KNaHgTe2 (space group I-4m2) was studied in r2SCAN, where its ΔE_f equals -0.82 eV/atom.

cubic OsBe4Si (space group F-43m, no. 216) was studied in r2SCAN, where its ΔE_f equals -0.35 eV/atom.

monoclinic Pt5CrO12 (space group P2/m, no. 10) was studied in r2SCAN, where its ΔE_f equals -0.79 eV/atom.

rhombohedral Eu3Cu2P2N (space group R-3m, no. 166) was studied in PBE, where its ΔE_f equals -0.92 eV/atom.